DFT results

van der Waals heterostructure of monolayer GaSe on polar monolayer In2Te3 (α-In2Se3 structure), 2×2 on √3×√3 cells, rotated by 30°, the polar layer strained to fit, as the polar layer's dipole switches from away from GaSe to toward it / rev-vdW-DF2 with spin-orbit coupling (remark: not checked against measurements) / change in the mean electrostatic potential at GaSe's atoms relative to the polar layer's 0.715 V